Computed values

| Compound | Symmetry | Method | Remark | Conduction-band effective mass [m₀] |
|---|---|---|---|---|
| Mg₂Cd₂Te₃S | Pm | r²SCAN | - | 0.16 |
| CsK₂I₃ | P3̄m1 | r²SCAN | - | 0.35 |
| PbCaS₂ | R3̄m | GLLB-SC | - | 0.33 |
| Cs₂SrZn₂S₄ | C2/m | LDA | - | 0.26 |
| BaSrAuAs | F-43m | GGA-PBEsol | - | 0.12 |
| Ca₂SnSe₃ | P3̄m1 | optB88-vdW | - | 0.24 |
| CaLaAsTe | R3m | r²SCAN | - | 0.37 |
| ordered InP₀.₅Sb₀.₅ | P3m1 | HISS | doubtful: the gap is so narrow that the bands may be inverted | 0.08 |
| CsRbAu₂Br₂F₄ | Cm | r²SCAN | doubtful: it relaxed to a cell whose proportions differ from the given one's by over 8% | 7.86 |
| Na2ZnSiTe4 | I-4 | GGA-PBEsol | - | 1.40 |
| YLu₂ScO₆ | P1 | GGA-PBEsol | - | 0.48 |
| KNa₂Au₃P₂ | R3̄m | r²SCAN+SOC | doubtful | 0.16 |
| LiCu2VSe4 | P-42m | r²SCAN+SOC | doubtful | 2.67 |
| BaLa₂O₄ | Fd3̄m | r²SCAN+D4 | - | 0.52 |
| Ag₃TeSe₃Br | R3m | r²SCAN | - | 0.21 |
| BaCaPtO₃ | C2/m | vdW-DF2 | doubtful | 0.45 |